BaAu in Pnma by DFT-r2SCAN => plasma frequency 2.84 eV, RMS Fermi velocity 4.02 ×10⁵ m/s, resistivity–mean free path product (ρλ) 26.4 ×10⁻¹⁶ Ω m², ħω_p,min 2.63 eV, largest intraband plasma frequency 3.20 eV, resistivity × MFP along the best axis 21.3 ×10⁻¹⁶ Ω m²